In₃Sb in Pmm2, No. 25 by PBEsol => formation energy per atom 0.0 eV atom⁻¹
dhcp Co by MACE-MPA-0 (machine-learned potential) => lowest optical phonon frequency at Γ (imaginary shown as negative) 98.92 cm⁻¹
A15 Zr₃Au in Pm3̄n, No. 223 by LDA => formation energy per atom -0.4 eV atom⁻¹
beta-Sn, (001)-plane biaxial strain: -2% by PBE => density of states within about 0.2 eV of the Fermi energy 0.444 states/eV per atom, average electron speed at the Fermi level 12.99 10⁵ m/s
CuGaCr4S8 in F-43m by PBE (remark: doubtful) => density of states within about 0.4 eV of the Fermi energy 0.111 states/eV per atom, degree of spin polarisation around E_F 41.09 %
Ga2AlBP4 in Pm by PBEsol => average distance from the P site to the atoms in its nearest-neighbour shell 2.231 Å
Ba2SnTiO6 in P4/mmm by r²SCAN => calculated minimum direct energy gap 2.514 eV
ordered PbZr₀.₅Ti₀.₅O₃ in P4mm, No. 99, (110)-plane biaxial strain: +2.4% by AM05 => orientationally averaged effective hole mass (harmonic average) 0.546 m₀
PbTiO₃ in Amm2, No. 38, (100)-plane biaxial strain: -1% by PBE => strain energy E_s 0.964 meV/atom, average in-plane stress (σ_xx + σ_yy)/2 (tensile > 0) -1.126 GPa
Tl₃AsSe₂S in Cm, No. 8, (001)-plane biaxial strain: +1.5% by PBEsol => a-axis lattice constant 7.381 Å, b lattice parameter 9.729 Å, c 6.053 Å, mass density 7.593 g cm⁻³, mean nearest-neighbour (NN) spacing 2.648 Å, distance from arsenic to the closest atom in its first coordination shell 2.251 Å
As₄AlGaN₃P₃ in P3m1, No. 156 by PET-OMat-S (machine-learned potential) (remark: doubtful: it relaxed to a cell whose proportions differ from the given one's by over 8%; without LO-TO splitting) => highest phonon wavenumber at q = 0 (without LO–TO splitting) 674 cm⁻¹
BaVO₂S in Pmm2, No. 25, +2.25% strain along [010], no Poisson relaxation by PBEsol => net magnetic moment μ 0.2 Bohr magnetons per atom
Au₂CuSn in P4mm, No. 99 by PBEsol => formation energy per atom 0.0 eV atom⁻¹
Zn₃S₂Se in P3m1, No. 156, (112̄0)-plane biaxial strain: +1.2% by PBE => orientationally averaged effective hole mass (harmonic average) 0.328 m₀, strain energy E_s 2.147 meV/atom, average in-plane stress (σ_xx + σ_yy)/2 (tensile > 0) 1.476 GPa
double perovskite Ba₂LiOsO₆ by PW91 (remark: doubtful: the smearing may have much effect on the result) => largest local spin magnetic moment μ_spin 0.001 μ_B
ordered YGa₀.₅Al₀.₅As₂ in Cm, No. 8 by PBEsol => average distance from the As site to the atoms in its nearest-neighbour shell 2.617 Å
CsGaTe₂ in C2/c, No. 15 by HSE06@PBE => calculated E_gap 2.2 eV
LiBiTi₂O₆ in R3, No. 146, (0001)-plane biaxial strain: +2% by SevenNet-0 (machine-learned potential) => cell volume per atom 12 A^3/atom
MgVAsO₆ in Cm, No. 8 by optB88-vdW => cell volume per atom 11 A^3/atom
TaWMo₂Se₈ in P6̄m2, No. 187, (0001)-plane biaxial strain: -0.8% by PBE+D3(BJ) => out-of-plane strain normal to (0001) 0.289 %
alpha-quartz SiO₂ in P3₂21, No. 154, +2% biaxial strain parallel to (0001), zero out-of-plane strain by non-SCC DFTB (tight binding) => strain energy E_s 2.269 meV/atom, average in-plane stress (σ_xx + σ_yy)/2 (tensile > 0) 1.417 GPa
WNiSi in Amm2, No. 38, [010]–[100] shear strain: +3% by PBEsol => density of states within about 0.4 eV of the Fermi energy 0.614 states/eV per atom
WRuIr2O8 in Pmmm by PBEsol => density of states within about 0.4 eV of the Fermi energy 0.472 states/eV per atom
Cu₂CdTiTe₄ in I4̄2m, No. 121, +1% strain along [110], no Poisson relaxation by PBEsol => calculated E_gap 0.2 eV